DFT results

When gaseous SiMe3(hfac)⁻ (doublet, anion of: (hexafluoroacetylacetonato)trimethylsilane) is calculated with ωB97X-D3(BJ), the Hirshfeld charge on Si is 0.45 e, the minimum Hirshfeld partial charge on any one CH3 ligand is -0.15 e, the most positive Hirshfeld partial charge among the CH3 ligands is -0.11 e, the summed Hirshfeld atomic charges of the hexafluoroacetylacetonato ligand is -1.05 e, the net Hirshfeld spin population at the Si site is 0.01 and the lowest integrated Hirshfeld spin density on a single CH3 ligand is 0.00.